Simulation summary

CeB6 (space group Pm-3m), +1% uniaxial strain along [111], other dimensions held by PBE => lowest optical phonon at the zone centre (negative if imaginary) 161.6 cm⁻¹
infinite-layer CaCoO2 (space group P4/mmm) by PBE => density of states within about 0.2 eV of the Fermi level 0.747 states/eV per atom, mean Fermi velocity 2.682 10⁵ m/s, spin polarisation near the Fermi level -72.35 %, largest spin moment on one atom 1.459 μB
rutile WO2 (space group P42/mnm), ε_biax = -2.4% in the (001) plane by PBEsol => strain normal to the (001) plane 1.902 %
Ba2SnTiO6 (space group Amm2), +1% uniaxial strain along [001] by PBEsol => volume 14 Å³ per atom
tetragonal BaPbZr2O6 (space group P4/mmm), -4.5% axial strain in the [110] direction by GLLB-SC => calculated band gap 5.9 eV
AuSbAsCl (space group P3m1), at 6 GPa by PBE+D3(BJ) => density of states within about 0.4 eV of the Fermi level 0.399 states/eV per atom
monoclinic BaSrHfZrO6 (space group P2/m), at p = 8 GPa by RPBE => volume 14 Å³ per atom
cubic HfZr3Se8 (space group P-43m) by r2SCAN => energy of formation -1.3 eV per atom
monoclinic InGaAl4N6 (space group Cm), -2.25% axial strain in the [010] direction by PBEsol => mean electron mass 0.25 electron masses
cubic InF3 (space group Pm-3m) by HSEsol => calculated band gap 5.7 eV [observed: InF3 (R-3c): band gap 8.2 eV]
ZnGeO3 ilmenite by PBE+D3(BJ) => calculated band gap 2.0 eV
Hf2W2NbN5 (space group Cm), on the lattice of Hf2Ti2NbN5 by PBEsol => mean distance to the nearest neighbour 2.137 Å, mean distance from the W site to its 6 nearest neighbours 2.197 Å
Mg4SnSiO8 (space group F-43m) by PBE+D3 => calculated smallest direct gap 3.134 eV
perovskite BaZrS3 (space group Pnma) by r2SCAN => elastic Debye temperature 300.8 K
CsCl-type RuAl, at p = 3 GPa by LAK => density of states within about 0.2 eV of the Fermi level 0.770 states/eV per atom, mean Fermi velocity 5.734 10⁵ m/s
NaAlMnO4 (space group P6222) by PBE+U => largest spin moment on one atom 3.020 μB
α-cristobalite-like CO2 (space group P41212) by HSE06@PBE => calculated smallest direct gap 9.234 eV
cubic Ag2S (space group Fm-3m) by PBEsol+D3(BJ) => calculated band gap 0.0 eV [observed: Ag2S (α, monoclinic): band gap 1.0 eV (298 K, approximate value)]
rhombohedral MoCo (space group R-3m) by RPBE (remark: not the ground state) => density of states within about 0.2 eV of the Fermi level 1.294 states/eV per atom, mean Fermi velocity 3.945 10⁵ m/s, spin polarisation near the Fermi level -12.24 %, largest spin moment on one atom 0.943 μB, energy relative to the P4/mmm structure 140.4 meV/atom
GeS, 2D form by LAK => electron affinity 2.9 eV
ZrPtS4, 2D form, uniaxial strain of +2% in the sheet plane, transverse to the shortest primitive vector, no Poisson relaxation by GFN1-xTB (tight binding) (remark: without LO-TO splitting) => top optical phonon 303 cm⁻¹
orthorhombic Ga4Sb3As (space group Amm2), at p = 1.5 GPa by r2SCAN+SOC => calculated band gap 0.0 eV [observed: GaAs0.25Sb0.75 (alloy, F-43m) at ambient pressure: band gap 0.68 eV (polycrystal, 300 K, optical)]
alpha-Ti by SevenNet-0 (machine-learned potential) => bulk modulus 99 GPa [observed: bulk modulus 105.1 GPa (300 K)]
Ta2WCN2 (space group Pm), +1.2% uniaxial strain along [001] by PBEsol => volume 11 Å³ per atom